crystal; space group; method; bulk modulus in the Reuss approximation at T = 300 K from the r2SCAN meta-GGA [GPa]
ZrOTe; P4/nmm; r²SCAN+rVV10, Reuss's bound at 300 K; 34.1